Crystal	Symmetry	System	Theory	Remark	Result
BaAg2BSe4	I-42m, no. 121	neutral Vac_Ag defect, 32-atom cell	HSE06	-	density of states N(E) averaged over approximately EF ± 0.4 eV 0.307 states/eV per atom
CaCuBi	P4/nmm, no. 129	-	rev-vdW-DF2	-	density of states N(E) averaged over approximately EF ± 0.4 eV 0.175 states/eV per atom
HfNb2Sb	Cmcm, no. 63	-	r2SCAN	-	density of states N(E) averaged over approximately EF ± 0.4 eV 0.658 states/eV per atom
face-centered cubic Ag	-	In_Ag defect, 1 in 27	LDA	doubtful	density of states N(E) averaged over approximately EF ± 0.4 eV 0.312 states/eV per atom
Y5Ni2Te	Fmmm, no. 69	I_Te defect, 1 in 4	r2SCAN	-	density of states N(E) averaged over approximately EF ± 0.4 eV 0.885 states/eV per atom
Y4SiGeS2	I-4m2, no. 119	P_Ge defect, 1 in 4	SOGGA	-	density of states N(E) averaged over approximately EF ± 0.4 eV 0.215 states/eV per atom
TiCr2	Fd-3m	-	r2SCAN-L	-	density of states N(E) averaged over approximately EF ± 0.4 eV 0.680 states/eV per atom
Ca2Zn3Ga4Sn	C222, no. 21	-	BEEF-vdW	-	density of states N(E) averaged over approximately EF ± 0.4 eV 0.261 states/eV per atom
La2RuN3	Immm, no. 71	S_N defect (next to 2 Ru), 1 in 15	r2SCAN	-	density of states N(E) averaged over approximately EF ± 0.4 eV 0.608 states/eV per atom
HfTiFe2Ir2Ga2	P-4m2, no. 115	neutral Hf_Fe defect, 32-atom cell	BEEF-vdW	-	density of states N(E) averaged over approximately EF ± 0.4 eV 0.383 states/eV per atom; spin polarization ratio near the Fermi energy 34.32 %; net μ_spin per cell 2.042 Bohr magnetons; maximum spin magnetic moment on a single atom 0.398 Bohr magnetons
Pd2AgSn2	P-3m1, no. 164	Sb_Sn defect, 1 in 12	MGGAC	-	density of states N(E) averaged over approximately EF ± 0.4 eV 0.298 states/eV per atom
ordered YTe0.5Se0.5	P4mm, no. 99	neutral Vac_Y defect (next to 4 Se and 2 Te), 32-atom cell	PBEsol	-	density of states N(E) averaged over approximately EF ± 0.4 eV 0.495 states/eV per atom
Ta4CoSi	P4/mcc, no. 124	-	r2SCAN-L	-	density of states N(E) averaged over approximately EF ± 0.4 eV 0.745 states/eV per atom
Ti7Sn4	R-3m	-	LDA	-	density of states N(E) averaged over approximately EF ± 0.4 eV 1.082 states/eV per atom
HfTa2WSi2	Fmm2, no. 42	neutral Si_Ta defect, 36-atom cell	PBEsol	-	density of states N(E) averaged over approximately EF ± 0.4 eV 0.593 states/eV per atom
HfZr5N5	P-1	Nb substituting for Zr (site 3 of 3), 1 in 15	r2SCAN	-	density of states N(E) averaged over approximately EF ± 0.4 eV 0.371 states/eV per atom
La2Ir4GeSi3	P-4m2, no. 115	neutral Vac_La defect, 30-atom cell	r2SCAN	-	density of states N(E) averaged over approximately EF ± 0.4 eV 0.486 states/eV per atom
TiAl2	I41/amd, no. 141	Cr_Al defect (next to 8 Al and 4 Ti), 1 in 16	PBEsol	-	density of states N(E) averaged over approximately EF ± 0.4 eV 0.543 states/eV per atom
TiV2	Fd-3m	-	SCAN	-	density of states N(E) averaged over approximately EF ± 0.4 eV 2.206 states/eV per atom
W3MoGe2Si6	C2/m, no. 12	neutral W_Ge defect, 36-atom cell	r2SCAN+SOC	-	density of states N(E) averaged over approximately EF ± 0.4 eV 0.229 states/eV per atom
Sc8P3S4O	R-3m, no. 166	Te_S defect (site 1 of 2), 1 in 8	r2SCAN	-	density of states N(E) averaged over approximately EF ± 0.4 eV 0.407 states/eV per atom
Sn4Sb3Te	Cmmm, no. 65	-	SG4	-	density of states N(E) averaged over approximately EF ± 0.4 eV 0.493 states/eV per atom
C14 TaCo2	P63/mmc	Mo substituting for Ta, 1 in 12	HSE06	-	density of states N(E) averaged over approximately EF ± 0.4 eV 0.418 states/eV per atom; spin polarization ratio near the Fermi energy 26.46 %; net μ_spin per cell 51.72 Bohr magnetons; maximum spin magnetic moment on a single atom 2.183 Bohr magnetons
CoCrP2	P21/m, no. 11	Fe_Co defect, 12.5% Fe	r2SCAN	-	density of states N(E) averaged over approximately EF ± 0.4 eV 0.650 states/eV per atom